Calculated properties

According to HSE, Fe on Ge's site in diamond-cubic Ge [Fd-3m] (at the measured lattice, charge -2, spin 2, about D2d symmetry, nucleus: Ge with 4 Ge at 2.43 to 2.45 Å, 6.17 Å from the atom with the most spin, mean of 4 alike) (remark: the isotropic part lacks core polarization) has an isotropic ⁷³Ge hyperfine coupling a of -1.67 MHz and an axial ⁷³Ge hyperfine coupling b (A∥ = a + 2b) of -0.08 MHz.
According to DD-PBE0 on HSE06 geometries, vanadium substituting for hafnium in monoclinic hafnium(IV) oxide (charge -2, spin 3/2, about C1 symmetry, nucleus: O with 2 Hf at 1.96 to 2.06 Å and 1 V at 2.04 Å, 2.04 Å from the atom with the most spin) has an isotropic ¹⁷O hyperfine coupling a of 3.09 MHz, an axial ¹⁷O hyperfine coupling b (A∥ = a + 2b) of -0.67 MHz, a quadrupole coupling eQVzz/h of ¹⁷O of 0.37 MHz and a net spin on the atom (in its Voronoi cell) of 0.041 electrons.
At the PBEsol on HSE06 geometries level, a C dangling bond (backed by three Si, a C adatom over a second-layer C) with N in place of the C (charge 0; 0.3 Å into the amorphous SiO2 from the interface at the Si face (0001) of 4H-SiC; nearest its centre are N at 0.0 Å, Si at 1.8 Å and Si at 1.8 Å) in a stack of SiO2/4H-SiC (polar faces) (remark: atoms' shifts narrowly missed their lab check; one small model of the interface; atoms move off their sites) shows an initial-state Si 2p binding-energy shift caused by the defect (mean over 2 atoms 1.8 Å from the defect's centre) of 0.06 eV, an initial-state Si 2p binding-energy shift caused by the defect (one atom 2.0 Å from the defect's centre) of -0.12 eV, an initial-state C 1s binding-energy shift caused by the defect (one atom 2.5 Å from the defect's centre) of 1.16 eV, an initial-state C 1s binding-energy shift caused by the defect (mean over 2 atoms 2.6 Å from the defect's centre) of -0.75 eV, an initial-state O 1s binding-energy shift caused by the defect (one atom 2.6 Å from the defect's centre) of -0.61 eV and an initial-state O 1s binding-energy shift caused by the defect (one atom 3.5 Å from the defect's centre, the lower in value of 2 sorts there) of -0.34 eV.
At the r2SCAN+rVV10 level, the reaction O-H* + Ni(dmap)2 → O-Ni(dmap)* + Hdmap (first ligand exchange; dmap = 1-dimethylamino-2-propoxo) on α-cristobalite SiO2(101) surface with a single-silanol density of 4.9 nm⁻² (1.63 nm² cell) shows a Bader charge of the reacting H atom at the transition state of 0.63 e, a Bader charge of the reacting Ni atom at the transition state of 1.23 e and a Bader charge of the reacting N atom at the transition state of -1.04 e.
At the r2SCAN on r2SCAN+rVV10 geometries level, the reaction Ge-O + NH3 → Ge-NH2 + H-O of one molecule with one Ge-O bond in GeO2 in non-crystalline form (at one 1.76 Å bond picked for a low product, with the attacked Ge bonded to 4 O, and the leaving O to 2 Ge at an angle of 142° to the bond) (remark: the same calculation in r2SCAN+rVV10 missed its lab check on reaction energies; a learned potential made the glass) shows a reaction energy (from the free gas and the empty glass, negative if favourable) of -0.62 eV.
At the RPBE on rescaled PBEsol geometries level, an isolated [110] nanowire with a diameter of 0.87 nm, made of Co (cobalt metal) [Fm-3m] (14 atoms per repeat) (remark: not checked against measurements) shows an excess energy over the bulk crystal (0 K) of 0.666 eV/atom and an excess energy per nominal surface area (0 K) of 2.13 J/m².
According to B3LYP-D4/C-PCM, the second TS in the oxidation of the Ge-Si linkage of the Ge(SiH3)(OH)F-SiH3 SiGe cluster by H2O2 in aqueous solution (3 further explicit waters, etchant at 1 mol/L, multistep oxidation; at this point: Ge-Si breaks and 2 H transfers) has a Ge-Si distance (bond to the leaving group) of 2.710 Å and a magnitude of the imaginary frequency of 604 cm-1.
According to HSE06 ΔSCF on r2SCAN geometries, an O atom (neighbours Zn at 2.00 Å (which has 4 O), In at 2.19 Å (6 O), In at 2.27 Å (6 O), In at 2.28 Å (6 O)) in amorphous InZnO_x (In/Zn = 2/1) (defect-free, quenched sample 6) (remark: not checked against measurements; a learned potential made the glass) has a core-level O 1s binding-energy shift (relative to its element's mean in the defect-free film) of 0.13 eV.
According to HSE06 at r2SCAN's lattice, sodium substituting for calcium neighboring hydrogen in an interstitial position in cubic calcium difluoride (charge 0, C2v symmetry) has a mean distance from H to 2 F neighbours (for the defect's H) of 1.125 Å, a distance H···F (to the nearest acceptor that the defect's H faces) of 1.124 Å and a bond length Na-H (at the defect) of 2.178 Å.
At the HSE level, Ca on Y's site next to Hf on Y's site in cubic Y2O3 [Ia-3] (charge +1, spin 1/2, on the Y site with 6 O at a mean 2.28 Å and the Y site with 6 O at a mean 2.28 Å, about C1 symmetry, nucleus: O with 4 Y at 2.25 to 2.33 Å, 2.85 Å from the atom with the most spin) shows a principal ¹⁷O hyperfine value (smallest in size) of 3.11 MHz, a principal ¹⁷O hyperfine value (middle in size) of 3.19 MHz, a principal ¹⁷O hyperfine value (largest in size) of -27.2 MHz and a core-polarization part of the isotropic ¹⁷O hyperfine coupling of 8.60 MHz.
According to a collision-limit estimate on CCSD(T)//PBE0-D3(BJ) with Lindemann falloff, the gas-phase reaction Al(Me-amd)I2 → AlI2 + Me-amd (Me-amd: N,N'-dimethylacetamidinate) (remark: not checked against measurements; the program warned about an electronic state) has a log10 of an upper bound on the rate constant in s⁻¹ (300 °C, in 100 Pa of N2) of -25.7.
At the r2SCAN on HSE06 geometries level, oxygen substituting for nitrogen neighboring titanium substituting for aluminum in w-aluminium nitride (charge 0, spin 1, about Cs symmetry, nucleus: O with 3 Al at 1.86 to 1.89 Å and 1 Ti at 2.16 Å, part of the defect, 2.16 Å from the atom with the most spin) (remark: in a test radical the isotropic part was over 25% off the all-electron value) shows an isotropic ¹⁷O hyperfine coupling a of -2.92 MHz and an axial ¹⁷O hyperfine coupling b (A∥ = a + 2b) of 1.72 MHz.
At the PBEsol ΔSCF on HSE06 geometries level, an O atom (bonded to 1 O at 1.44 Å, 1 Ga at 1.92 Å and 1 In at 2.34 Å; 3.2 Å from the defect's centre; 2.3 Å into the amorphous InGaZnO4 from the interface) at a Ga vacancy with added H (charge 0; 1.3 Å into the amorphous InGaZnO4 from the interface) in a stack of simulation model 2 of a non-crystalline SiO2 layer over non-crystalline InGaZnO4 (remark: atoms' shifts narrowly missed their lab check; one small model of the interface; includes a wider rearrangement of the stack; atoms move off their sites) shows a core-level O 1s binding-energy shift (relative to the mean line inside the amorphous InGaZnO4 without the defect) of 1.48 eV, an initial-state part of the O 1s shift (relative to the mean line inside the amorphous InGaZnO4 without the defect) of 1.06 eV and a final-state (screening) part of the O 1s shift (relative to the mean line inside the amorphous InGaZnO4 without the defect) of 0.42 eV.
At the r2SCAN+rVV10 level, the band of the antisymmetric deformation of CH3 bonded to C (2 modes per cell) at the reacting site before the step Et* → CH2=CH2* + H* (earlier: Et is adsorbed alone) on adsorbate-free Ru(0001) (1.0 nm² cell) (remark: such values missed their lab check in r2SCAN+rVV10) shows a harmonic wavenumber (intensity-weighted mean) of 1463 cm-1 and a harmonic wavenumber with D in place of H of 1053 cm-1.
According to GGA-PBEsol, rocksalt MgO with 2 Ti_Mg and 2 V_Mg per 16 f.u. (lowest arrangement found, stress-free, space group C2/m) (remark: not checked against measurements) has a lowest zone-center optical phonon (30-atom cell, no LO-TO splitting) of 159 cm-1 and a highest zone-center optical phonon (30-atom cell, no LO-TO splitting) of 711 cm-1.
At the HSE level, osmium substituting for titanium in rutile (titanium(IV) oxide) (net spin 3 μB at charge +1 and 2 μB at charge 0) (remark: the carrier changes its orbital on the way; depends on the cell's size; the host also self-traps holes; such barriers missed their lab check, and real ones can be far lower) shows a classical capture barrier from the configuration-coordinate curves (hole capture at charge 0) of 0.54 eV and a Marcus capture barrier (hole capture at charge 0) of 0.57 eV.
According to r2SCAN+rVV10, the etch reaction MnCl2(s) + 2 CNCH3(g) → MnCl2(CNCH3)2(g) of crystalline MnCl2 [R-3m] has an overall reaction energy per atom removed of 0.40 eV.
At the PBEsol ΔSCF on r2SCAN geometries level, calcium substituting for zirconium neighboring hydrogen in an interstitial position in monoclinic zirconium(IV) oxide [P2_1/c] (charge -1, atom: O with 1 H at 0.99 Å, 2 Zr at 2.11 to 2.25 Å and 1 Ca at 2.31 Å, 1.0 Å from the defect) (remark: such values missed their lab check) shows a core-level O 1s binding-energy shift (relative to the same site in the perfect crystal) of 1.25 eV and a core-level O 1s binding-energy shift (relative to the mean over O's sites in the perfect crystal) of 1.03 eV.
According to LAK on r2SCAN geometries, diamond (Fd-3m) with As on 0.781% of the C sites (1.4×10²¹ cm⁻³) (periodic array of neutral dopants, at the undoped r2SCAN lattice, no spin-orbit coupling) (remark: not checked against measurements) has a shift of the valence band edge on doping (aligned at the host's cores) of -0.004 eV, a spectral weight kept by the valence band edge of 99 %, a share of the valence band edge on As of 1.1 %, a shift of the conduction band edge on doping (aligned at the host's cores) of -0.140 eV, a spectral weight kept by the conduction band edge of 97 % and a share of the conduction band edge on As of 6.3 %.
According to r2SCAN ΔSCF, Mg on Hf's site next to W on Hf's site in HfZrO4 [Pc] (polar orthorhombic phase, Hf and Zr in alternate (001) planes, charge 0, atom: Mg with 7 O at 2.04 to 2.44 Å, part of the defect) (remark: such values missed their lab check, which had only other elements; the frozen core may make Mg's shifts 10 to 20% too large) has a core-level Mg 2p binding-energy shift (relative to Mg on Hf's site at charge -2) of 0.35 eV, an initial-state part of the Mg 2p shift (relative to Mg on Hf's site at charge -2) of 0.35 eV and a final-state (screening) part of the Mg 2p shift (relative to Mg on Hf's site at charge -2) of 0.00 eV.
According to ωB97M-V/SMD//B3LYP-D4 with no outer waters, the aqueous conversion of [Sc(SO4)2(H2O)4]⁻ (pentagonal bipyramidal, singlet, ligand bound by 3 sulfuryl O) to [Sc(SO4)2(H2O)4]⁻ (octahedral, singlet, ligand bound by 2 sulfuryl O) (ligand, in any protonation state: sulfate) (remark: not checked against measurements) has a standard Gibbs energy change at 25 °C of 8.2 kJ/mol.
According to ωB97M-V//ωB97X-D3(BJ), the gas-phase dissociative electron attachment e⁻ + TeCl(NiPr2) → Te(NiPr2) + Cl⁻ (remark: not checked against measurements) has a thermochemical threshold energy at 0 K of -0.84 eV.
According to PBEsol on r2SCAN geometries, zirconium substituting for silicon in RhSi (rhodium monosilicide) [Pnma] (rich limits set by the pure elements or spontaneous vacancies, ignoring other compounds) (remark: not checked against measurements) has a solution energy (Rh-rich, Zr from bulk Zr) of -0.02 eV and a solution energy (Si-rich, Zr from bulk Zr) of 1.75 eV.
At the B3LYP-D4/C-PCM with 12 explicit outer waters level, the aqueous species Ag(SO4)2(H2O)³⁻ (T-shaped, singlet, ligand bound by 2 sulfuryl O; ligand, in any protonation state: sulfate) shows a mean bond length from Ag to the ligand's sulfuryl O of 2.354 Å, a mean bond length from Ag to water of 2.273 Å, a number of hydrogen bonds donated to the outer waters of 1 and a number of hydrogen bonds accepted from the outer waters of 12.